formula; system; theory; remark; rate coefficient for ionization by electron impact (Maxwell–Boltzmann distribution, k_BT_e = 2 eV) [m³/s]; rate coefficient for ionization by electron impact (Maxwell–Boltzmann distribution, k_BT_e = 3 eV) [m³/s]; rate coefficient for ionization by electron impact (Maxwell–Boltzmann distribution, k_BT_e = 5 eV) [m³/s]; rate coefficient for ionization by electron impact (Maxwell–Boltzmann distribution, k_BT_e = 10 eV) [m³/s]
gaseous AlCl(OH); name: chloro(hydroxo)aluminium; binary-encounter-Bethe (BEB) theory on G0W0 levels//ωB97X-D3(BJ); not checked against measurements; 2.8e-16; 2.1e-15; 1.3e-14; 6.3e-14